r²SCAN ΔSCF on r²SCAN+rVV10 geometries predicts that an F atom (bonded to S; F-S 1.65 Å; one of 2 alike) of intact adsorbed SF4 on Ir(111)-(2×2)-O (θ = 1/4, fcc sites) (coverage 0.98 per nm²) (remark: not checked against measurements; at best metastable, as a reacted form is lower) has a ΔE_B(F 1s) + Φ(adsorbate-free surface), relative to gaseous SF4 F bonded to S at 1.66 Å of -2.27 eV, an initial-state part of the F 1s shift (relative to F bonded to S in gaseous SF4, F-S 1.66 Å, after adding the adsorbate-free surface's work function) of 0.56 eV and a final-state (screening) part of the F 1s shift (relative to F bonded to S in gaseous SF4, F-S 1.66 Å, after adding the adsorbate-free surface's work function) of -2.83 eV.